Simulation summary

the aqueous equilibrium [Fe(C2H6O7P2)(H2O)4] ⇌ [Fe(C2H5O7P2)(H2O)4]⁻ + H⁺, ligand, in any protonation state: 1-hydroxyethane-1,1-diphosphonate
functional: ωB97M-V/SMD//B3LYP-D4 with 12 explicit outer waters
remark: this method missed its lab check; the method's mean absolute error on like measurements is 1.6 log units
acid dissociation exponent at 25 °C: 4.4
standard reaction Gibbs energy at 25 °C: 24.8 kJ/mol